Simulation summary

bare Ir(111) slab, Ru atom (in O3Ru; bonded to 3 O, and to Ir of the surface) of the adsorbed product of the step RuO4 → RuO3* + O*, at a coverage of 0.98/nm² / RPBE ΔSCF on r²SCAN+rVV10 geometries (remark: not checked against measurements; the product may have lower forms; less sure for a transition metal in a compound) / Ru 3d5/2 BE shift from Ru with 4 bonded O neighbors in RuO4 vapor (WF of the adsorbate-free surface added): -7.75 eV